Simulation summary

| compound | symmetry | system | functional | remark | result | measured |
|---|---|---|---|---|---|---|
| rock-salt zinc oxide | Fm-3m | Ru atom occupying a Zn lattice site, 1-in-27 replacement | HSE | - | substitution energy 2.47 eV | - |
| Fe$_9$PtPdNi | Amm2 | neutral H interstitial defect, supercell size: 24 atoms | r²SCAN | - | DOS within ~0.4 eV of E$_F$ 0.796 states/eV per atom; spin polarisation in the vicinity of the Fermi level -68.49 %; total spin magnetic moment of the cell 53.29 μ_B; max. atomic spin moment m$_s$ 2.938 μ_B | - |
| alpha-zirconium diiodide | - | nanosheet, 1 monolayer | HSE12 | - | E$_{vac}$ − E$_{CBM}$ 3.57 eV | - |
| Pd$_6$CuGa$_5$ | P2/m | - | PET-MAD-S 1.6 (machine-learned potential) | doubtful: it relaxed to a cell whose proportions differ from the given one's by over 8% | wavenumber of the lowest-lying optical phonon at the Brillouin zone centre (negative if imaginary) 39.54 cm-1 | - |
| ordered V$_3$W$_{0.5}$Mo$_{0.5}$ | P4/mmm | - | r²SCAN | - | DOS within ~0.4 eV of E$_F$ 1.351 states/eV per atom | - |
| SrGaAlS$_4$ | P4/nbm | (101)-oriented surface, slab thickness = 9.2 Å | rev-vdW-DF2 | doubtful: the cell isn't fully relaxed | γ$_{surf}$ 0.81 J/m² | - |
| LaYNi2Ge4 | Amm2 | - | SevenNet-0 (machine-learned potential) | without LO-TO splitting | maximum zone-center phonon frequency (no LO-TO splitting) 288 cm-1 | - |
| HfZrNb$_2$Sn$_2$ | Fmm2 | - | optB86b-vdW | - | DOS within ~0.4 eV of E$_F$ 0.613 states/eV per atom | - |
| CaSnP2O8 | C2/m | As substituting for P, 1 in 6 | HISS | - | calculated width of the largest electronic gap close to E$_F$ 6.371 eV; calculated HOMO-LUMO energy gap ΔE$_{HL}$ 6.371 eV | - |
| Ni | R-3m | (0001) surface, 12.0 Å film | GGA-PBEsol | - | γ$_{surf}$ 2.26 J/m² | Ni (Fm-3m): mean surface energy 1.82 J/m² |
| ZnNbF6 | R-3 | - | r²SCAN | - | atomic volume 13.4 Å³ per atom | - |
| FeCo$_4$ | P-3m1 | Ru atom occupying a Fe lattice site, doped with 25% ruthenium | r2SCAN+rVV10 | - | DOS within ~0.4 eV of E$_F$ 0.787 states/eV per atom; spin polarisation in the vicinity of the Fermi level -58.34 %; total spin magnetic moment of the cell 36.2 μ_B; max. atomic spin moment m$_s$ 2.851 μ_B | - |